the RbAuI₃(100) surface (C2/m, #12) (slab thickness = 5.9 Å) was studied in HSE06@PBE, where its calculated minimum direct band gap equals 1.411 eV.